Simulation summary

[B2GP-PLYP-D3(BJ)//ωB97X-D3(BJ)] gas-phase dissociative electron attachment e⁻ + Si(CH2Ph)Cl3 → SiCl3 + CH2Ph⁻ (remark: not checked against measurements): reaction threshold energy from thermochemistry at 0 K = 2.62 eV
[B2GP-PLYP-D3(BJ)//ωB97X-D3(BJ)] dissociative ionization of gaseous InH2(PH3) by electron impact to give InH2 + PH3⁺ + 2 e⁻ (remark: not checked against measurements): reaction threshold energy from thermochemistry at 0 K = 10.06 eV
[B2GP-PLYP-D3(BJ)//ωB97X-D3(BJ)] gas-phase dissociative ionization e⁻ + GeEt2Cl2 → GeEtCl2 + C2H5⁺ + 2 e⁻ (remark: not checked against measurements): reaction threshold energy from thermochemistry at 0 K = 11.29 eV
[PBE0-D3(BJ)//ωB97X-D3(BJ)] I⁻ + CClI2⁺ ion-pair channel of gas-phase CClI3 under electron impact (remark: not checked against measurements): reaction threshold energy from thermochemistry at 0 K = 6.18 eV
[PBE0-D3(BJ)//ωB97X-D3(BJ)] gas-phase dissociative electron attachment e⁻ + ScCp → Sc + Cp⁻ (remark: not checked against measurements): reaction threshold energy from thermochemistry at 0 K = 2.04 eV
[r²SCAN-D4//ωB97X-D3(BJ)] gas-phase dissociative ionization e⁻ + Ni(OMe) → Ni⁺ + OCH3 + 2 e⁻ (remark: not checked against measurements; the double hybrid and the other functionals disagree): reaction threshold energy from thermochemistry at 0 K = 11.05 eV
[PBE0-D3(BJ)//ωB97X-D3(BJ)] the gas-phase ion-pair formation e⁻ + AsMe2Ph → AsMePh⁺ + CH3⁻ + e⁻ (remark: not checked against measurements): reaction threshold energy from thermochemistry at 0 K = 9.85 eV
[CCSD(T)//ωB97X-D3(BJ)] the gas-phase ion-pair formation e⁻ + ZnEt(NHMe) → Zn(NHMe)⁻ + C2H5⁺ + e⁻ (remark: not checked against measurements): reaction threshold energy from thermochemistry at 0 K = 9.92 eV